DFT results

Formula  Symmetry  Case  Functional  Remark  Result
tetragonal Bi2Fe3Ir3Ti6V4  #119  -  r2SCAN  -  E_f -0.4 eV per atom
tetragonal InPt2Th2  #127  (201) face  r2SCAN  -  H adsorption energy (r2SCAN) -0.55 eV; energy of adsorption of CH3 (r²SCAN meta-GGA) 0.24 eV; ΔE(H*) − ΔE(CH3*) computed with r2SCAN -0.79 eV
tetragonal Ag7Bi8F32Rb  #123  (100) face  r2SCAN  -  E_surf 0.4 J/m^2
orthorhombic GaGe2Mg2P5  #20  -  r2SCAN  -  E_f -0.4 eV per atom
Co2MoN3  Imm2  (010) surface  r2SCAN  on (010), O next to Co, H to N  r²SCAN barrier height ΔE‡ for dissociating adsorbed H2O 0.36 eV; energy of the H2O dissociation transition state with the r2SCAN functional -0.61 eV; EFS(H2O dissociation, adjacent fragments, r²SCAN) -0.82 eV
Mg4N2S  R-3m  -  r²SCAN+rVV10  -  magnetic moment per atom 0.0 Bohr magnetons per atom
trigonal Cd6STe5  #156  -  r2SCAN  -  ion-clamped dielectric constant (r²SCAN) 7.33
Cs3Ir2H9  R-3c  -  HSE06  -  theoretical band-gap energy 3.6 eV
GaAl3Ge4As4O24  P-3  -  r²SCAN+rVV10  -  magnetic moment per atom 0.0 Bohr magnetons per atom
KNb2O4  Pmmn  (010) surface  r2SCAN  -  E_surf 0.5 J/m^2
monoclinic MoS4Te2Ti2  #11  -  r²SCAN+rVV10  -  shear modulus 26 GPa; E-modulus 65 GPa
rhombohedral F6PbPt  #148  -  r2SCAN  -  ion-clamped dielectric constant (r²SCAN) 3.47
orthorhombic Ir3PtSn4  #53  -  r2SCAN  -  magnetic moment per atom 0.0 Bohr magnetons per atom
rhombohedral Ac49Ru  #166  -  PBEsol  -  E_f 0.0 eV per atom
monoclinic Mo7O48OsRb8Sb8  #8  -  HSEsol  -  volumetric mass density 5.11 g/cm³
AuSeO3  P-1  -  optB86b-vdW  -  volumetric mass density 6.87 g/cm³; energy above the lowest-energy combination of other phases 34 meV atom⁻¹